Computed values

formula, space group, system, theory, result, lab value
Tl3PO4, P63, -, G0W0 with spin-orbit coupling, calculated bandgap energy 3.96 eV, -
AuCsS₂, P4/mbm, -, r2SCAN+rVV10, cell volume per atom 28.4 Å^3/atom, -
Pb2IBr2Cl, Pmc21, -, r2SCAN+rVV10, formation enthalpy -1.07 eV atom⁻¹, -
MgAl4B, P6/mmm, -, "r2SCAN, for the best-conducting or the mean polarisation", lowest plasmon energy for the electric field along the most conductive direction or averaged over directions 15.66 eV, -
NaPbF3, P63, -, DFT-r2SCAN, dh 38.1 pC/N; minimum principal converse piezoelectric coefficient d with the field along the polar axis 9.1 pC/N; maximum shear-mode piezoelectric charge coefficient 29.0 pC/N; max. thickness-shear k² 15.7 %, -
Cl₆MgTe, R3̄, -, r2SCAN+rVV10 with independent particles and G0W0's gap, independent-particle electronic dielectric constant 3.47; Abbe no. 29.1; spread in the absorption edge across light polarizations 0.02 eV; photovoltaic efficiency limit for an absorber thickness of 500 nm 0.0 %; absorption coefficient at 230 nm 0.00 per μm, -
F₄MgNa₂, Pbam, -, "r2SCAN+rVV10, harmonic", "min. optical phonon freq. at Γ (DFT-r2SCAN, neg. if imag.) 100 cm⁻¹; r2SCAN wavenumber of the highest optical mode at Γ excluding the non-analytical term 562 cm⁻¹; ω_min at cell-doubling q-points (r2SCAN, negative if imaginary) 62 cm⁻¹; frequency of the leading phonon instability in r²SCAN (negative, 0 if no mode is unstable) 0 cm⁻¹; maximum phonon frequency (r2SCAN) 584 cm⁻¹; r²SCAN mean phonon frequency 276 cm⁻¹", -
LuNaO₂, R3̄m, -, DFT-r2SCAN, density 7.31 g/cm3; decomposition energy (negative if stable) -141 meV atom⁻¹; E_coh per atom 5.83 eV atom⁻¹, -
CsHgS₃Sc, P2₁/m, -, r2SCAN+rVV10, formation enthalpy -1.35 eV atom⁻¹, -
Ga₂InN₃, Cmc2₁, -, DFT-r2SCAN, average electron effective mass 0.14 m0, -
γ-lithium iron(III) oxide, -, -, DFT-r2SCAN, density 4.43 g/cm3; E_coh per atom 4.89 eV atom⁻¹, "LiFeO2 (cubic, Fm-3m): density 4.368 g/cm³ (single crystal)"
AlF₆La, R3̄, temperature: 300, "Boltzmann equation in PET-MAD, on a structure that the potential relaxed and DFT didn't", "direction-averaged lattice thermal conductivity at 300 K from the phonon BTE with a machine-learning interatomic potential 3.16 W m⁻¹ K⁻¹; largest principal value of the lattice thermal conductivity tensor at 300 K (machine learning interatomic potential, phonon BTE) 3.80 W m⁻¹ K⁻¹; min. principal κL (300 K, BTE, MLIP) 2.83 W m⁻¹ K⁻¹; ratio of maximum to minimum directional lattice thermal conductivity at 300 K from the Boltzmann transport equation with a machine learning interatomic potential 1.34; isotopically pure mean κL at 300 K (MLIP, BTE) 3.16 W m⁻¹ K⁻¹; avg. phonon linewidth/frequency (300 K, BTE, ML potential) 3.1 %", -